First-principles data

1. CdCu$_{2}$SiTe$_{2}$S$_{2}$ in C2: r²SCAN highest phonon frequency 482 cm-1, highest longitudinal phonon frequency at gamma 482 cm-1, mean phonon frequency 177 cm-1, Debye temperature of the mean phonon frequency 340 K, widest phonon gap 79 cm-1, zero point energy 32.9 meV/atom
2. Pt$_{3}$Sc$_{2}$Si$_{2}$ in Pbam: HSE06 + SOC undoped conductivity over relaxation time (c, 300 K) 83 ×10¹⁸ per Ω m s, undoped conductivity over relaxation time (c, 600 K) 86 ×10¹⁸ per Ω m s, undoped conductivity over relaxation time (c, 900 K) 91 ×10¹⁸ per Ω m s
3. TiNbP$_{3}$O$_{12}$ in R3c: r²SCAN rms displacement along one axis at 0 K (Ti) 0.039 Å, rms displacement along one axis at 0 K (Nb) 0.032 Å, rms displacement along one axis at 0 K (P) 0.040 Å, rms displacement along one axis at 0 K (O) 0.063 Å
4. NaSbF$_{6}$ in Fm-3m: r²SCAN (remark: has imaginary modes) most imaginary phonon frequency -31 cm-1, highest phonon frequency 698 cm-1, highest longitudinal phonon frequency at gamma 698 cm-1
5. farringtonite Mg$_{3}$P$_{2}$O$_{8}$: r²SCAN formation energy -2.85 eV/atom; vs lab value: formation enthalpy = -3780.7 kJ/mol, or -3.0142 eV/atom (298 K)
6. Fe2P-type Pt$_{2}$Ge: r²SCAN percent change of axes for 1 percent of volume (a) 0.26, percent change of axes for 1 percent of volume (c) 0.47
7. Sn$_{3}$SeS$_{3}$ in P2$_{1}$/m: HSE06 + SOC undoped conductivity over relaxation time (300 K) 0.039 ×10¹⁸ per Ω m s, undoped conductivity over relaxation time (600 K) 0.58 ×10¹⁸ per Ω m s, undoped conductivity over relaxation time (900 K) 1.9 ×10¹⁸ per Ω m s
8. Al$_{2}$CuO$_{4}$ in I4$_{1}$/amd: r²SCAN (remark: without LO-TO splitting) highest zone-center phonon frequency 763 cm-1
9. double perovskite PtZnLa$_{2}$O$_{6}$, electrons as charge carriers: r²SCAN + SOC Seebeck coefficient at 900 K (doping 1e+18 per cm³) -749 μV/K, Seebeck coefficient at 900 K (doping 1e+19 per cm³) -551 μV/K, Seebeck coefficient at 900 K (doping 1e+20 per cm³) -353 μV/K, Seebeck coefficient at 900 K (doping 1e+21 per cm³) -163 μV/K
10. RhAsS in P2$_{1}$3, at 600 K: r²SCAN frequency below which heat is carried in 100 nm grains (50%) 99 cm-1, frequency below which heat is carried in 100 nm grains (90%) 166 cm-1
11. BaCuScTeSe2 in Cmcm: HSE06 + SOC undoped carriers of each sign (600 K) 4.3e+15 per cm³, undoped carriers of each sign (900 K) 1.8e+17 per cm³
12. VTiSc$_{2}$O$_{6}$ in R3: r²SCAN+U and HSE06 highest polar longitudinal frequency 724 cm-1